Calculated properties

CoSi2 (Fm-3m), randomly placed interstitial O atoms, 2.9 per 100 lattice sites | DFT (PBEsol) | closest O···O contact 2.54 Å | minimum interatomic distance r_min for O-Co pairs 1.90 Å | minimum interatomic distance r_min for O-Si pairs 1.67 Å | closest Co···Co contact 3.60 Å | minimum interatomic distance r_min for Co-Si pairs 2.13 Å | closest Si···Si contact 2.43 Å
iridium monosilicide (Pnma), O atoms randomly occupying interstitial sites, 3.0 per 100 lattice sites | DFT (PBEsol) | closest O···O contact 4.98 Å | minimum interatomic distance r_min for O-Ir pairs 2.07 Å | minimum interatomic distance r_min for O-Si pairs 1.67 Å | closest Ir···Ir contact 2.67 Å | minimum interatomic distance r_min for Ir-Si pairs 2.23 Å | closest Si···Si contact 2.51 Å
ditantalum nitride (P-3m1), O randomly substituted for N, 12.1 per 100 lattice sites, or 36% of the N sites | DFT (PBEsol) (remark: a cell changed shape, which a film might not allow) | closest O···O contact 2.78 Å | minimum interatomic distance r_min for O-N pairs 2.80 Å | minimum interatomic distance r_min for O-Ta pairs 2.19 Å | closest N···N contact 2.87 Å | minimum interatomic distance r_min for N-Ta pairs 2.15 Å | closest Ta···Ta contact 2.73 Å
niobium disilicide (P6_222), O atoms randomly occupying interstitial sites, 12.2 per 100 lattice sites | DFT (PBEsol) | closest O···O contact 2.31 Å | minimum interatomic distance r_min for O-Nb pairs 2.04 Å | minimum interatomic distance r_min for O-Si pairs 1.66 Å | closest Nb···Nb contact 2.93 Å | minimum interatomic distance r_min for Nb-Si pairs 2.40 Å | closest Si···Si contact 2.35 Å
nickel monoaluminide (Pm-3m), O atoms randomly occupying interstitial sites, 6.1 per 100 lattice sites | DFT (PBEsol) (remark: not fully relaxed) | closest O···O contact 2.50 Å | minimum interatomic distance r_min for O-Al pairs 1.76 Å | minimum interatomic distance r_min for O-Ni pairs 1.86 Å | closest Al···Al contact 2.65 Å | minimum interatomic distance r_min for Al-Ni pairs 2.24 Å | closest Ni···Ni contact 2.37 Å
tungsten (Im-3m), O atoms randomly occupying interstitial sites, 6.0 per 100 lattice sites | DFT (PBEsol) | closest O···O contact 2.25 Å | minimum interatomic distance r_min for O-W pairs 1.93 Å | closest W···W contact 2.47 Å
titanium monocarbide (Fm-3m), O randomly substituted for C, 2.9 per 100 lattice sites, or 6% of the C sites | DFT (PBEsol) | closest O···O contact 2.97 Å | minimum interatomic distance r_min for O-C pairs 2.99 Å | minimum interatomic distance r_min for O-Ti pairs 2.10 Å | closest C···C contact 3.00 Å | minimum interatomic distance r_min for C-Ti pairs 2.06 Å | closest Ti···Ti contact 2.97 Å
tantalum mononitride (Fm-3m), O randomly substituted for N, 12.0 per 100 lattice sites, or 24% of the N sites | DFT (PBEsol) (remark: the perfect host distorts too; the lattice partly rebuilt itself on relaxing; a cell changed shape, which a film might not allow) | closest O···O contact 2.36 Å | minimum interatomic distance r_min for O-N pairs 2.43 Å | minimum interatomic distance r_min for O-Ta pairs 1.95 Å | closest N···N contact 2.56 Å | minimum interatomic distance r_min for N-Ta pairs 2.00 Å | closest Ta···Ta contact 2.58 Å
ruthenium metal (P6_3/mmc), O atoms randomly occupying interstitial sites, 6.2 per 100 lattice sites | DFT (PBEsol) | closest O···O contact 2.43 Å | minimum interatomic distance r_min for O-Ru pairs 1.87 Å | closest Ru···Ru contact 2.37 Å
Ir-Al compound IrAl (Pm-3m), O atoms randomly occupying interstitial sites, 11.8 per 100 lattice sites | DFT (PBEsol) (remark: a cell changed shape, which a film might not allow; not fully relaxed) | closest O···O contact 2.33 Å | minimum interatomic distance r_min for O-Al pairs 1.77 Å | minimum interatomic distance r_min for O-Ir pairs 1.96 Å | closest Al···Al contact 2.67 Å | minimum interatomic distance r_min for Al-Ir pairs 2.30 Å | closest Ir···Ir contact 2.67 Å
TaC (Fm-3m), randomly placed O atoms on C sites, 5.8 per 100 lattice sites, or 12% of the C sites | DFT (PBEsol) | closest O···O contact 2.63 Å | minimum interatomic distance r_min for O-C pairs 2.89 Å | minimum interatomic distance r_min for O-Ta pairs 2.07 Å | closest C···C contact 3.07 Å | minimum interatomic distance r_min for C-Ta pairs 2.06 Å | closest Ta···Ta contact 2.88 Å